Calculated properties

According to GGA-PBEsol, O3-NaCoO2 (R-3m) has a formation energy of -1.39 eV atom⁻¹.
At the LDA level, WSeTe (R3m, no. 160) shows a formation energy of -0.34 eV atom⁻¹.